Computed values

α-cristobalite SiO2(101) with 4.9 single silanols per nm², band of the C-C stretch of CH bonded to two C and Hf (mixed with the bend of CH bonded to two C and Hf; C-C stretch of CH3 bonded to C; the highest in wavenumber of 3 such; 2 modes per cell) at the reacting site after the step O-H* + Hf(MeCp)2Me(OMe) → O-Hf(MeCp)2(OMe)* + CH4, 1.6 nm² cell by rev-vdW-DF2 (remark: not checked against measurements; the product may have lower forms) → surface-normal component of the infrared intensity per cell 1.3 km/mol